Calculated properties

TiN (space group Fm-3m, No. 225), ordered alloy formed by replacing 1 out of every 8 Ti atoms with Sc, neutral Ti7ScN8 cell of symmetry Fm-3m; r2SCAN meta-GGA; average cell edge a reduced to the host unit cell 4.260 angstrom